{"compound": "lithium manganese aluminum oxide (Li2MnAlO4)", "space_group": "Pmn2_1, orthorhombic", "method": "PBEsol", "computed VBM–CBM gap [eV]": 0.00}
{"compound": "In6P4SbAs", "space_group": "C222", "method": "r2SCAN", "computed VBM–CBM gap [eV]": 0.47}
{"compound": "zirconium tin nitride (ZrSn5N8)", "space_group": "R-3m, rhombohedral", "method": "PBE0", "computed VBM–CBM gap [eV]": 2.45}
{"compound": "hafnium vanadium oxide (HfVO4)", "space_group": "I-4m2, tetragonal", "system": "on the lattice of HfSnO4", "method": "r2SCAN+rVV10", "computed VBM–CBM gap [eV]": 0.00}
{"compound": "scandium tungsten nitride (ScWN3)", "space_group": "R3c, rhombohedral", "method": "HSE06", "computed VBM–CBM gap [eV]": 2.48}
{"compound": "scandium aluminum gallium nitride (ScAl6GaN8)", "space_group": "P3m1, trigonal", "method": "LDA", "computed VBM–CBM gap [eV]": 2.87}
{"compound": "Hf4VCN4", "space_group": "I4mm, tetragonal", "method": "HSE06", "computed VBM–CBM gap [eV]": 0.00}
{"compound": "CsNa2TaSe3O", "space_group": "Cm, monoclinic", "system": "at 1 GPa", "method": "LAK", "computed VBM–CBM gap [eV]": 3.14}
{"compound": "CS2", "space_group": "Pa-3, cubic", "method": "HSE06", "computed VBM–CBM gap [eV]": 4.08}
{"compound": "C8H4Cr2Te8P2", "space_group": "Cmce, orthorhombic", "method": "r2SCAN+rVV10", "computed VBM–CBM gap [eV]": 0.64}
{"compound": "CH5NS2", "space_group": "Pc, monoclinic", "system": "at 4 GPa", "method": "vdW-DF3-opt2", "computed VBM–CBM gap [eV]": 1.16}
{"compound": "Pb2ZnO2Cl2", "space_group": "C2/m, monoclinic", "system": "+3% biaxial strain in the (001) plane", "method": "DD-RSH-CAM", "computed VBM–CBM gap [eV]": 4.08}
{"compound": "δ-AuSn", "space_group": "P63/mmc", "system": "+0.75% uniaxial strain along [0001]", "method": "HSE06", "computed VBM–CBM gap [eV]": 0.00, "lab value": "unstrained AuSn (B8_1, P63/mmc): band gap 0 eV (a metal, no gap)"}
{"compound": "Sr3Al3Si2SbO14", "space_group": "P321", "system": "+0.75% biaxial strain in the (0001) plane", "method": "mBEEF", "computed VBM–CBM gap [eV]": 4.99}
{"compound": "Fe-Co-Ni compound Fe3Co2Ni7", "space_group": "C2, monoclinic", "system": "-1% biaxial strain in the (001) plane", "method": "HSE06", "computed VBM–CBM gap [eV]": 0.00}
{"compound": "Nb-In-Ga compound Nb6InGa", "space_group": "Pm-3, cubic", "system": "+2.4% uniaxial strain along [111], other dimensions held", "method": "HSE06", "computed VBM–CBM gap [eV]": 0.00}
{"compound": "Sr-Ni-Sn compound SrNiSn3", "space_group": "I4mm, tetragonal", "method": "SCAN", "computed VBM–CBM gap [eV]": 0.00, "lab value": "band gap 0 eV (a metal, no gap)"}
{"compound": "2H-CuAlO2", "space_group": "P63/mmc", "method": "GW (G0W0@PBEsol)", "computed VBM–CBM gap [eV]": 3.07}
{"compound": "Ba-Au-Zn-Ga compound Ba2Au4Zn3Ga", "space_group": "P-4m2, tetragonal", "method": "MN12-SX", "computed VBM–CBM gap [eV]": 0.00}
{"compound": "Si2H6O2S", "space_group": "Cmcm", "method": "MGGAC", "computed VBM–CBM gap [eV]": 4.18}
{"compound": "lithium barium niobium oxide (Li2BaNb2O7)", "space_group": "I4/mmm, tetragonal", "method": "PBEsol", "computed VBM–CBM gap [eV]": 1.61}
{"compound": "Sr-Mg-Ag-In compound SrMgAg2In2", "space_group": "P-3m1, trigonal", "system": "+1% biaxial strain in the (0001) plane, other dimensions held", "method": "HSE12s", "computed VBM–CBM gap [eV]": 0.00}
{"compound": "ruthenium boride (Ru2B3)", "space_group": "P6_3/mmc, hexagonal", "method": "WC", "computed VBM–CBM gap [eV]": 0.00}
{"compound": "RhSn", "space_group": "P213", "system": "at 3 GPa", "method": "PBEsol", "computed VBM–CBM gap [eV]": 0.00}